otherwise H-terminated Si(110), band of the rock of SiH2 bonded to Ge and Si (mixed with the rock of SiH3 bonded to Si; one mode per cell) at the reacting site after the step Si2H6(g) → Si2H5* + H* (at two bonded surface atoms (bare Ge and bare Ge)), 1.3 nm² cell by DFT (PBEsol) (remark: the product may have lower forms; less sure, as it couples to atoms that were held) => harmonic normal-mode frequency 305 cm-1
amorphous SiO2 surface model (OH coverage = 4.1 nm⁻²), band of the symmetric Si-Cl stretch of Cl bonded to Si (mixed with the skeletal bend at Si bonded to C, two Cl and O; one mode per cell) at the reacting site after the step O-H* + Si(nPr)Cl3 → O-Si(nPr)Cl2* + HCl, 1.5 nm² cell by r2SCAN+rVV10 (remark: such values missed their lab check in r2SCAN+rVV10; one small patch, and a learned potential made the glass; the product may have lower forms; less sure, as it couples to atoms that were held) => harmonic normal-mode frequency 504 cm-1, harmonic frequency with H replaced by D 484 cm-1